When Lu6AsS4 (Cmcm) is calculated with DFT (r2SCAN) (remark: without LO-TO splitting), the highest phonon wavenumber at q = 0 (without LO–TO splitting) is 338 1/cm. When Bi1 Sc1 Zr1 (P4/nmm, #129) is calculated with PET-OMat-S (machine-learned potential) (remark: without LO-TO splitting), the highest phonon wavenumber at q = 0 (without LO–TO splitting) is 204 1/cm. When Ge1 Hf2 Si2 W1 (Cmmm, #65) is calculated with hybrid DFT (HSE06) (remark: without LO-TO splitting), the highest phonon wavenumber at q = 0 (without LO–TO splitting) is 357 1/cm. We ran SevenNet-l3i5 (machine-learned potential) on Cd1 Mg1 O6 Zn4 (P3m1, #156) (remark: without LO-TO splitting) and found that its highest phonon wavenumber at q = 0 (without LO–TO splitting) is 579 1/cm. We ran DFT-PBEsol on MgZrPdAg (F-43m) (remark: without LO-TO splitting) and found that its highest phonon wavenumber at q = 0 (without LO–TO splitting) is 251 1/cm. We ran PET-OMat-S (machine-learned potential) on Ge1 Re3 (I4/mmm, #139) (remark: without LO-TO splitting) and found that its highest phonon wavenumber at q = 0 (without LO–TO splitting) is 193 1/cm. When CuAgNiSn2 (P3m1) is calculated with MACE-MPA-0 (machine-learned potential) (remark: without LO-TO splitting), the highest phonon wavenumber at q = 0 (without LO–TO splitting) is 185 1/cm. We ran GFN1-xTB (tight binding) on a two-dimensional (2D) nanosheet of titanium(IV) sulfide (TiS2) (+2% equibiaxial in-plane strain) (remark: without LO-TO splitting) and found that its highest phonon wavenumber at q = 0 (without LO–TO splitting) is 292 1/cm.